First-principles data

RPBE predicts that a lone W adatom on the In-alloyed Ta(110) surface, with In in 25% of top-layer sites (remark: not checked against measurements; probably depends on the cell's size; the added element's arrangement is assumed) has a minimum activation energy for surface diffusion by hopping of 1.546 eV.
DFT-PBEsol gives a lone Ru adatom on the Bi-alloyed W(110) surface, with Bi in 25% of top-layer sites (remark: not checked against measurements; the adatom is metastable, as it's lower once it enters or rearranges the surface; it may sink or react before it hops; probably depends on the cell's size; the added element's arrangement is assumed) a minimum activation energy for surface diffusion by hopping of 1.364 eV and a barrier for replacement of a surface-layer atom by the adatom (exchange process) of 0.153 eV.
r²SCAN+rVV10 gives Cu adatom (single) on Cu(100), top layer Cu_3Ta in composition (remark: not checked against measurements; a lower route may have been missed; the adatom is partly embedded, or the surface buckles under it; the added element's arrangement is assumed) a minimum activation energy for surface diffusion by hopping of 0.628 eV and a barrier for replacement of a surface-layer atom by the adatom (exchange process) of 0.251 eV.
RPBE predicts that a single Mo adatom on Mo(110) with Mn in a quarter of its top layer (remark: not checked against measurements; the added element's arrangement is assumed) has a minimum activation energy for surface diffusion by hopping of 0.698 eV and a barrier for replacement of a surface-layer atom by the adatom (exchange process) of 1.666 eV.
RPBE predicts that a single Rh adatom on Rh(111) at +1.5% biaxial strain (remark: not checked against measurements; functionals disagree on its spin) has a minimum activation energy for surface diffusion by hopping of 0.159 eV.
r²SCAN+rVV10 gives a single Cu adatom on two layers of pseudomorphic Cu on Ru(0001) (remark: not checked against measurements; the added element's arrangement is assumed) a minimum activation energy for surface diffusion by hopping of 0.036 eV and a barrier for replacement of a surface-layer atom by the adatom (exchange process) of 0.407 eV.
RPBE predicts that a single H adatom on Ir(111) (remark: the same calculation in r2SCAN+rVV10 missed its lab check on barriers) has a minimum activation energy for surface diffusion by hopping of 0.162 eV.
RPBE predicts that a lone Cu adatom on the Ir-alloyed Co(0001) surface, with Ir in 25% of top-layer sites (remark: not checked against measurements; the added element's arrangement is assumed) has a minimum activation energy for surface diffusion by hopping of 0.082 eV.
RPBE predicts that a single Mo adatom on Au(100) (remark: the same calculation in r2SCAN+rVV10 missed its lab check on barriers; the adatom is metastable, as it's lower once it enters or rearranges the surface; functionals disagree on its spin) has a minimum activation energy for surface diffusion by hopping of 0.756 eV and a barrier for replacement of a surface-layer atom by the adatom (exchange process) of 0.072 eV.